DFT results

AlB<sub>2</sub>N<sub>3</sub> (C2/m), at p = 1 GPa by r²SCAN+rVV10 -> volume 10.0 Å³ per atom
AuCu3-type ScGa<sub>3</sub>, at the lattice parameters of ScAl<sub>3</sub> by PBE -> mean distance to the nearest neighbour 2.904 Å, mean distance from the Ga site to its 12 nearest neighbours 2.904 Å
Ruddlesden–Popper Ba<sub>3</sub>Zr<sub>2</sub>O<sub>7</sub> by rigid-ion Morse (force field) -> volume 16.1 Å³ per atom
TaMoS<sub>2</sub>Se<sub>2</sub> (P-6m2), uniaxial [1-100] strain of -1.5% by PBE+D3(BJ) -> lattice constant a 3.256 Å, lattice constant c 12.33 Å, density 7.251 g/cm³, mean distance to the nearest neighbour 2.485 Å, shortest distance from Mo to its first shell of neighbours 2.517 Å, longest distance from Mo to its first shell of neighbours 2.529 Å
HfPbCSn (P3m1) by PBEsol -> density of states within about 0.2 eV of the Fermi level 0.569 states/eV per atom
ordered Hf<sub>0.25</sub>Zr<sub>0.75</sub>S<sub>2</sub> (I-42m) by revPBE -> mean electron mass 0.28 electron masses
HfCl4 (P2/c), -3% uniaxial strain along [001] by PBE+D3(BJ) (remark: doubtful) -> hole mass (harmonic mean over directions) 2.411 m_e
MgZnSc<sub>4</sub>O<sub>8</sub> (F-43m), +2.4% uniaxial deformation along [001], cell otherwise fixed by PBEsol -> hole mass (harmonic mean over directions) 1.149 m_e, energy relative to the unstrained cell 4.524 meV/atom, uniaxial stress, positive in tension 5.470 GPa
K<sub>2</sub>MnCoF<sub>6</sub> (P4/mmm), uniaxial [100] strain of +1.6% by PBEsol (remark: not the ground state) -> density of states within about 0.2 eV of the Fermi level 0.551 states/eV per atom, spin polarisation near the Fermi level -70.89 %, largest spin moment on one atom 3.973 μB, energy relative to the unstrained cell 0.875 meV/atom, uniaxial stress, positive in tension 1.209 GPa
HfV (P-6m2) by r²SCAN -> net moment 0.70 μB per atom
LaLuFe<sub>2</sub>O<sub>6</sub> (R32) by MACE-MPA-0 (machine-learned potential) -> volume 12.0 Å³ per atom
ZrHfCN (Cm), at the lattice parameters of TiHfCN by PBEsol -> calculated band gap 0.00 eV
Li<sub>2</sub>FeS<sub>3</sub> (C2/m) by PBE+U -> calculated band gap 0.00 eV
Te<sub>6</sub>O<sub>11</sub>Br<sub>2</sub> (Cmcm) by PBE -> hole mass (harmonic mean over directions) 1.219 m_e
GeC<sub>3</sub>O<sub>8</sub> (C2) by HSE06 -> calculated band gap 6.36 eV
GeSSe (P3m1), (0001) biaxial strain, ε = -0.8% by RPBE+D3 (remark: doubtful: the gap is so narrow that the bands may be crossed or inverted) -> calculated smallest direct gap 0.805 eV
ordered Ge<sub>1.5</sub>Si<sub>1.5</sub>N<sub>4</sub> (Pm) by HSE06@PBE -> calculated band gap 4.89 eV
Na₂YAuF₆ (Fm-3m) by PBEsol+SOC (remark: doubtful) -> hole mass (harmonic mean over directions) 2.608 m_e
ordered Hg<sub>0.5</sub>Zn<sub>0.5</sub>Se (P6<sub>3</sub>mc), at the lattice parameters of HgZnS<sub>2</sub> by HSE06 -> calculated band gap 0.79 eV
Na2TaNbO6 (R3), +1.5% shear strain between [1-100] and [0001] by PBE0@PBE -> calculated smallest direct gap 7.042 eV
TiNbCAl (R3m) by PBE -> density of states within about 0.2 eV of the Fermi level 0.309 states/eV per atom, mean Fermi velocity 3.196 10⁵ m/s
ordered Mg<sub>0.25</sub>Zn<sub>0.75</sub>O (P3m1) by PBE -> bulk modulus 125 GPa
CaMg<sub>2</sub>Bi<sub>2</sub> (P-3m1) by PBEsol -> elastic constant C33 62.34 GPa, elastic constant C44 26.17 GPa, Poisson's ratio (Hill average) 0.241, longitudinal speed of sound in a polycrystal 3.506 km/s, transverse speed of sound in a polycrystal 2.049 km/s, elastic Debye temperature 219.0 K
tetragonal HfO<sub>2</sub>, uniaxial [001] strain of +2% by PET-OMAD-S (machine-learned potential) (remark: without LO-TO splitting) -> top optical phonon 658 cm⁻¹ [lab value: unstrained HfO2 (monoclinic, P21/c): highest zone-centre phonon = 774 cm⁻¹ (highest Raman-active mode, Raman spectroscopy)]
In2GaAs3 (P3m1), on the lattice of In2GaP3 by PET-OMat-S (machine-learned potential) -> lowest optical phonon at the zone centre (negative if imaginary) 25.52 cm⁻¹
Ag3Cu3GaSb (R3m) by PBEsol -> density of states within about 0.2 eV of the Fermi level 0.242 states/eV per atom
Sr<sub>2</sub>SiN<sub>2</sub>Cl<sub>2</sub> (C2/m) by r²SCAN+rVV10 -> transverse speed of sound in a polycrystal 2.300 km/s, elastic Debye temperature 272.5 K
ordered NiGe<sub>0.5</sub>Si<sub>0.5</sub> (Pmc2<sub>1</sub>), uniaxial [100] strain of -2.4% by PBEsol -> density of states at the Fermi level 0.306 states/eV per atom, energy relative to the unstrained cell 1.811 meV/atom, uniaxial stress, positive in tension -1.309 GPa
K3TaNb2O9 (Cmmm), +1.6% biaxial strain in the (001) plane, other dimensions held by PBEsol -> mean distance to the nearest neighbour 2.175 Å, shortest distance from Nb to its first shell of neighbours 1.994 Å, longest distance from Nb to its first shell of neighbours 2.027 Å
Pb<sub>3</sub>Sn<sub>2</sub>S<sub>2</sub>Se<sub>3</sub> (R-3m), (10-10) biaxial strain, ε = +2% by PET-MAD-S 1.6 (machine-learned potential) -> energy relative to the unstrained cell 5.027 meV/atom, mean in-plane stress, positive in tension 1.426 GPa
half-Heusler HfPtGe by PBEsol -> hole mass (harmonic mean over directions) 0.335 m_e, shear modulus (Hill average) 65.71 GPa, Young's modulus (Hill average) 174.0 GPa, elastic constant C11 227.2 GPa, elastic constant C12 134.1 GPa
ordered Mg<sub>0.5</sub>Zn<sub>0.5</sub>O (P3m1), P3m1 chemical order, 33% hetero-pairs by MACE-MPA-0 (machine-learned potential) -> volume 12.3 Å³ per atom